First-principles data

## NaCa$_8$SmTi$_{10}$Si$_{10}$O$_{50}$ (space group P1, #1)
r2SCAN+U results
shear modulus: 71 GPa
modulus of elasticity: 181 GPa

## Zr$_3$TaSe$_8$ (space group P$\bar{3}$m1, #164)
r2SCAN+D4 results
shear modulus: 23 GPa
modulus of elasticity: 56 GPa

## Zr$_3$C$_2$N (space group P$\bar{3}$m1, #164)
DFT (LDA) results
shear modulus: 190 GPa
modulus of elasticity: 457 GPa

## BSe (space group R$\bar{3}$m, #166)
r2SCAN+D4 results
shear modulus: 38 GPa
modulus of elasticity: 91 GPa

## Ba$_4$Nb$_{25}$O$_{40}$ (space group P2/m, #10)
DFT-r2SCAN results
shear modulus: 87 GPa
modulus of elasticity: 225 GPa

## ZnAlPS (space group R3m)
DFT-r2SCAN results
shear modulus: 44 GPa
modulus of elasticity: 112 GPa

## BaSn3O4 (space group P-62c)
DFT-r2SCAN results
shear modulus: 23 GPa
modulus of elasticity: 58 GPa

## CuSn$_2$ (space group Fm$\bar{3}$m, #225)
DFT-PBEsol results
shear modulus: 13 GPa
modulus of elasticity: 36 GPa